GGA-PBE predicts that Zr5Ge3 in P6_3/mcm (uniaxial strain ε = +3% along [0001]) (remark: doubtful) has an E(ε) − E(0) of 11.47 meV/atom. GGA-PBE predicts that RuAl2Co in Fm-3m (at 15 GPa) has a volume per atom of 11.8 A^3/atom.